At the PBE0-D3(BJ)//ωB97X-D3(BJ) level, gaseous FeCpH(CO)2 (name: dicarbonyl(cyclopentadienyl)hydridoiron) (remark: not checked against measurements) shows a vertical ionisation energy (VIE) of 7.84 eV, an adiabatic ionization potential of 7.45 eV and an E(neutral) − E(anion) at the anion's equilibrium geometry of 0.80 eV.
At the r2SCAN-D4//ωB97X-D3(BJ) level, gaseous c-C3F6 (name: hexafluorocyclopropane) (remark: this method's mean absolute error is over its lab check's limit) shows a vertical ionisation energy (VIE) of 11.50 eV and an EA_adiab of 0.56 eV.
At the r2SCAN-D4//ωB97X-D3(BJ) level, gaseous AsOBr2 (name: dibromooxoarsenic) (remark: not checked against measurements) shows a vertical ionisation energy (VIE) of 10.05 eV, an adiabatic ionization energy (AIE) including structural rearrangement of the cation of 9.23 eV, a VEA of 3.47 eV, an EA_adiab of 4.08 eV and an E(neutral) − E(anion) at the anion's equilibrium geometry of 4.33 eV.
According to B2GP-PLYP-D3(BJ)//ωB97X-D3(BJ), gaseous FeI2(CO) (name: carbonyldiiodoiron) (remark: not checked against measurements) has a vertical ionisation energy (VIE) of 8.98 eV and an adiabatic ionization energy (AIE) including structural rearrangement of the cation of 8.91 eV.
According to r2SCAN-D4//ωB97X-D3(BJ), gaseous BH(NH2) (name: amidohydridoboron) (remark: not checked against measurements) has a vertical ionisation energy (VIE) of 8.26 eV and an adiabatic ionization potential of 7.11 eV.
According to r2SCAN-D4//ωB97X-D3(BJ), gaseous ZrCl (name: zirconium monochloride) (remark: a ground state's spin is unsure) has a vertical ionisation energy (VIE) of 6.79 eV.
According to B2GP-PLYP-D3(BJ)//ωB97X-D3(BJ), gaseous SiMe3(SH) (name: trimethyl(sulfanyl)silane) (remark: not checked against measurements) has a vertical ionisation energy (VIE) of 9.25 eV and an adiabatic ionization potential of 8.93 eV.
According to CCSD(T)//ωB97X-D3(BJ), gaseous CF3 (name: trifluoromethyl radical) (remark: not checked against measurements) has a vertical ionisation energy (VIE) of 11.11 eV, a VEA of 0.48 eV and an E(neutral) − E(anion) at the anion's equilibrium geometry of 3.03 eV.
At the CCSD(T)//ωB97X-D3(BJ) level, gaseous TeI4 (name: tellurium tetraiodide) (remark: not checked against measurements) shows a vertical ionisation energy (VIE) of 8.30 eV, an adiabatic ionization energy (AIE) including structural rearrangement of the cation of 7.91 eV and an EA_adiab of 3.58 eV.
According to CCSD(T)//ωB97X-D3(BJ), gaseous Te(iPr)Cl (name: chloro(isopropyl)tellurium) (remark: not checked against measurements) has a vertical ionisation energy (VIE) of 8.18 eV, an adiabatic ionization potential of 8.13 eV, a VEA of 0.34 eV, an EA_adiab of 1.47 eV and an E(neutral) − E(anion) at the anion's equilibrium geometry of 2.43 eV.
According to CCSD(T)//ωB97X-D3(BJ), gaseous CF2Br (name: bromodifluoromethyl radical) (remark: not checked against measurements) has a vertical ionisation energy (VIE) of 9.68 eV, a VEA of 0.77 eV, an EA_adiab of 2.29 eV and an E(neutral) − E(anion) at the anion's equilibrium geometry of 3.68 eV.
At the r2SCAN-D4//ωB97X-D3(BJ) level, gaseous CoO(OH)2 (name: dihydroxooxocobalt) (remark: not checked against measurements; the double hybrid and the other functionals disagree) shows a vertical ionisation energy (VIE) of 10.15 eV.
At the ωB97M-V//ωB97X-D3(BJ) level, gaseous Hf(SiCl3)Cl3 (name: trichloro(trichlorosilyl)hafnium) (remark: not checked against measurements) shows a vertical ionisation energy (VIE) of 9.92 eV, an adiabatic ionization energy (AIE) including structural rearrangement of the cation of 8.63 eV, a VEA of 1.58 eV, an EA_adiab of 2.02 eV and an E(neutral) − E(anion) at the anion's equilibrium geometry of 2.62 eV.
At the B2GP-PLYP-D3(BJ)//ωB97X-D3(BJ) level, gaseous nOctSH (name: 1-octanethiol) shows a vertical ionisation energy (VIE) of 9.01 eV and an adiabatic ionization potential of 8.60 eV.
At the PBE0-D3(BJ)//ωB97X-D3(BJ) level, gaseous MoCpH (name: (cyclopentadienyl)hydridomolybdenum) (remark: not checked against measurements; a ground state's spin is unsure) shows a vertical ionisation energy (VIE) of 6.50 eV, an adiabatic ionization potential of 6.26 eV, a VEA of 0.43 eV and an EA_adiab of 0.87 eV.
At the PBE0-D3(BJ)//ωB97X-D3(BJ) level, gaseous MnCl2 (name: manganese dichloride) (remark: not checked against measurements) shows a vertical ionisation energy (VIE) of 10.66 eV, an adiabatic ionization potential of 10.60 eV, a VEA of 1.31 eV, an EA_adiab of 1.33 eV and an E(neutral) − E(anion) at the anion's equilibrium geometry of 1.36 eV.
According to r2SCAN-D4//ωB97X-D3(BJ), gaseous Rh(hfac)(C2H4) (name: (ethylene)(hexafluoroacetylacetonato)rhodium) (remark: not checked against measurements) has a vertical ionisation energy (VIE) of 7.91 eV, an adiabatic ionization potential of 7.81 eV, a VEA of 1.61 eV, an EA_adiab of 1.99 eV and an E(neutral) − E(anion) at the anion's equilibrium geometry of 2.42 eV.
At the PBE0-D3(BJ)//ωB97X-D3(BJ) level, gaseous SiCl2(NH3) (name: amminedichlorosilicon) (remark: not checked against measurements) shows a vertical ionisation energy (VIE) of 8.44 eV, an adiabatic ionization potential of 7.64 eV, an adiabatic electron affinity (anion is a weakly bound complex of fragments) of 0.63 eV and a VDE (anion optimizes to a loose complex of fragments) of 1.79 eV.
According to PBE0-D3(BJ)//ωB97X-D3(BJ), gaseous InMe(Me-amd) (name: (N,N'-dimethylacetamidinato)(methyl)indium) (remark: not checked against measurements) has a vertical ionisation energy (VIE) of 6.45 eV, an adiabatic ionization potential of 5.39 eV, a VEA of 0.59 eV, an EA_adiab of 1.14 eV and an E(neutral) − E(anion) at the anion's equilibrium geometry of 1.47 eV.
According to ωB97M-V//ωB97X-D3(BJ), gaseous Y(SMe)3 (name: tris(methanethiolato)yttrium) (remark: not checked against measurements) has a vertical ionisation energy (VIE) of 8.87 eV, an adiabatic ionization potential of 8.01 eV, a VEA of 0.75 eV, an EA_adiab of 0.90 eV and an E(neutral) − E(anion) at the anion's equilibrium geometry of 1.06 eV.
According to CCSD(T)//ωB97X-D3(BJ), gaseous CF2ICF2I (name: tetrafluoro-1,2-diiodoethane) has a vertical ionisation energy (VIE) of 10.06 eV.
At the B2GP-PLYP-D3(BJ)//ωB97X-D3(BJ) level, gaseous InH3(SMe2) (name: (dimethyl sulfide)trihydridoindium) (remark: not checked against measurements) shows a vertical ionisation energy (VIE) of 9.49 eV, an adiabatic electron affinity (anion is a weakly bound complex of fragments) of 0.29 eV and a VDE (anion optimizes to a loose complex of fragments) of 3.75 eV.
According to ωB97M-V//ωB97X-D3(BJ), gaseous Ir(hfac)(CO)2 (name: dicarbonyl(hexafluoroacetylacetonato)iridium) (remark: not checked against measurements) has a vertical ionisation energy (VIE) of 8.92 eV, an adiabatic ionization potential of 8.65 eV, a VEA of 1.59 eV, an EA_adiab of 2.04 eV and an E(neutral) − E(anion) at the anion's equilibrium geometry of 2.38 eV.
At the PBE0-D3(BJ)//ωB97X-D3(BJ) level, gaseous SeHCl (name: chlorohydridoselenium) (remark: not checked against measurements) shows a vertical ionisation energy (VIE) of 9.46 eV, an adiabatic ionization potential of 9.37 eV, a VEA of 0.46 eV and an E(neutral) − E(anion) at the anion's equilibrium geometry of 3.12 eV.